Computed values

r2SCAN shifted to the HSE06 gap predicts that LiVRuSi (space group F-43m, no. 216) has a direct optical absorption coefficient α at λ = 589 nm of 93 per μm and an ideal PCE at 0.5 μm absorber thickness (direct transitions only) of 18.7 %.
r2SCAN shifted to the HSE06 gap predicts that K2PdHgH6 (space group Fm-3m, no. 225) has a direct optical absorption coefficient α at λ = 589 nm of 28 per μm and an ideal PCE at 0.5 μm absorber thickness (direct transitions only) of 30.6 %.
r2SCAN+U+rVV10 shifted to the HSE06 gap predicts that Cs4TlMn3Br12 (space group Im-3m, no. 229) has a direct optical absorption coefficient α at λ = 589 nm of 9.2 per μm and an ideal PCE at 0.5 μm absorber thickness (direct transitions only) of 11.7 %.
r2SCAN+rVV10 shifted to the HSE06 gap predicts that Cs2CuSbBr6 (space group Fm-3m) has a direct optical absorption coefficient α at λ = 589 nm of 0.00 per μm and an ideal PCE at 0.5 μm absorber thickness (direct transitions only) of 5.5 %.
r2SCAN shifted to the HSE06 gap predicts that zincblende AlP has a direct optical absorption coefficient α at λ = 589 nm of 0.00 per μm and an ideal PCE at 0.5 μm absorber thickness (direct transitions only) of 0.0 %.
r2SCAN+U shifted to the HSE06 gap predicts that ZnCoFe4O8 (space group F-43m, no. 216) has a direct optical absorption coefficient α at λ = 589 nm of 0.00 per μm and an ideal PCE at 0.5 μm absorber thickness (direct transitions only) of 4.2 %.
r2SCAN+rVV10 shifted to the HSE06 gap predicts that Ca3BiI3 (space group Pm-3m, no. 221) has a direct optical absorption coefficient α at λ = 589 nm of 4.1 per μm and an ideal PCE at 0.5 μm absorber thickness (direct transitions only) of 22.6 %.
r2SCAN+U shifted to the HSE06 gap predicts that NaCaFeAmO6 (space group F-43m, no. 216) has a direct optical absorption coefficient α at λ = 589 nm of 9.8 per μm and an ideal PCE at 0.5 μm absorber thickness (direct transitions only) of 20.7 %.
r2SCAN shifted to the HSE06 gap gives Rb2NaRuF6 (space group Fm-3m, no. 225) a direct optical absorption coefficient α at λ = 589 nm of 0.00 per μm and an ideal PCE at 0.5 μm absorber thickness (direct transitions only) of 0.2 %.
r2SCAN+U shifted to the HSE06 gap gives Fe4O4(AsO4)3 (space group P-43m, no. 215) a direct optical absorption coefficient α at λ = 589 nm of 1.3 per μm and an ideal PCE at 0.5 μm absorber thickness (direct transitions only) of 21.1 %.
r2SCAN shifted to the HSE06 gap gives TiFeRuGe (space group F-43m, no. 216) a direct optical absorption coefficient α at λ = 589 nm of 11 per μm and an ideal PCE at 0.5 μm absorber thickness (direct transitions only) of 27.8 %.
r2SCAN+U shifted to the HSE06 gap gives double perovskite Ba2MnMoO6 a direct optical absorption coefficient α at λ = 589 nm of 0.00 per μm and an ideal PCE at 0.5 μm absorber thickness (direct transitions only) of 7.2 %.
r2SCAN shifted to the HSE06 gap predicts that Ca3Fe4P4 (space group I-43m, no. 217) has a direct optical absorption coefficient α at λ = 589 nm of 55 per μm and an ideal PCE at 0.5 μm absorber thickness (direct transitions only) of 29.6 %.
r2SCAN shifted to the HSE06 gap predicts that LiTaOsSn (space group F-43m, no. 216) has a direct optical absorption coefficient α at λ = 589 nm of 0.00 per μm and an ideal PCE at 0.5 μm absorber thickness (direct transitions only) of 9.9 %.
r2SCAN shifted to the HSE06 gap gives Ba2PaVO6 (space group Fm-3m, no. 225) a direct optical absorption coefficient α at λ = 589 nm of 0.00 per μm and an ideal PCE at 0.5 μm absorber thickness (direct transitions only) of 0.7 %.
r2SCAN shifted to the HSE06 gap gives LiNbIrAl (space group F-43m) a direct optical absorption coefficient α at λ = 589 nm of 34 per μm and an ideal PCE at 0.5 μm absorber thickness (direct transitions only) of 9.0 %.
r2SCAN+rVV10 shifted to the HSE06 gap gives (NH4)2PdCl6 (space group Fm-3m, no. 225) a direct optical absorption coefficient α at λ = 589 nm of 0.00 per μm and an ideal PCE at 0.5 μm absorber thickness (direct transitions only) of 7.4 %.
r2SCAN shifted to the HSE06 gap predicts that NpS2 (space group Fm-3m, no. 225) has a direct optical absorption coefficient α at λ = 589 nm of 0.00 per μm and an ideal PCE at 0.5 μm absorber thickness (direct transitions only) of 9.6 %.
r2SCAN shifted to the HSE06 gap predicts that TaMnRuSn (space group F-43m, no. 216) has a direct optical absorption coefficient α at λ = 589 nm of 8.0 per μm and an ideal PCE at 0.5 μm absorber thickness (direct transitions only) of 9.7 %.
r2SCAN shifted to the HSE06 gap with spin–orbit coupling gives Rb2YNpO6 (space group Fm-3m, no. 225) a direct optical absorption coefficient α at λ = 589 nm of 0.00 per μm and an ideal PCE at 0.5 μm absorber thickness (direct transitions only) of 6.7 %.
r2SCAN+rVV10 shifted to the HSE06 gap predicts that Y5AgSe8 (space group F-43m, no. 216) has a direct optical absorption coefficient α at λ = 589 nm of 0.00 per μm and an ideal PCE at 0.5 μm absorber thickness (direct transitions only) of 8.3 %.
r2SCAN shifted to the HSE06 gap predicts that HfCrFeAl (space group F-43m) has a direct optical absorption coefficient α at λ = 589 nm of 12 per μm and an ideal PCE at 0.5 μm absorber thickness (direct transitions only) of 18.9 %.
r2SCAN+rVV10 shifted to the HSE06 gap gives Y2SnS4 (space group Fd-3m, no. 227) a direct optical absorption coefficient α at λ = 589 nm of 21 per μm and an ideal PCE at 0.5 μm absorber thickness (direct transitions only) of 20.7 %.
r2SCAN shifted to the HSE06 gap predicts that CuCl (space group Pa-3) has a direct optical absorption coefficient α at λ = 589 nm of 0.00 per μm and an ideal PCE at 0.5 μm absorber thickness (direct transitions only) of 15.0 %.
r2SCAN shifted to the HSE06 gap gives Mg3Si6P8 (space group P4332, no. 212) a direct optical absorption coefficient α at λ = 589 nm of 0.00 per μm and an ideal PCE at 0.5 μm absorber thickness (direct transitions only) of 8.2 %.
r2SCAN shifted to the HSE06 gap gives Pt2Cm2O7 (space group Fd-3m, no. 227) a direct optical absorption coefficient α at λ = 589 nm of 0.00 per μm and an ideal PCE at 0.5 μm absorber thickness (direct transitions only) of 4.7 %.
r2SCAN shifted to the HSE06 gap predicts that Ca8N4S (space group F-43m, no. 216) has a direct optical absorption coefficient α at λ = 589 nm of 36 per μm and an ideal PCE at 0.5 μm absorber thickness (direct transitions only) of 33.1 %.
r2SCAN+rVV10 shifted to the HSE06 gap predicts that CaSc2Se4 (space group Fd-3m) has a direct optical absorption coefficient α at λ = 589 nm of 0.00 per μm and an ideal PCE at 0.5 μm absorber thickness (direct transitions only) of 7.8 %.
r2SCAN shifted to the HSE06 gap gives TmN (space group Fm-3m, no. 225) a direct optical absorption coefficient α at λ = 589 nm of 18 per μm and an ideal PCE at 0.5 μm absorber thickness (direct transitions only) of 17.2 %.
r2SCAN shifted to the HSE06 gap gives Ca6Sn2O (space group Fm-3m, no. 225) a direct optical absorption coefficient α at λ = 589 nm of 40 per μm and an ideal PCE at 0.5 μm absorber thickness (direct transitions only) of 19.0 %.
r2SCAN shifted to the HSE06 gap gives Li2AgSb (space group F-43m, no. 216) a direct optical absorption coefficient α at λ = 589 nm of 31 per μm and an ideal PCE at 0.5 μm absorber thickness (direct transitions only) of 25.4 %.
r2SCAN shifted to the HSE06 gap gives TaMnCoAl (space group F-43m, no. 216) a direct optical absorption coefficient α at λ = 589 nm of 22 per μm and an ideal PCE at 0.5 μm absorber thickness (direct transitions only) of 28.6 %.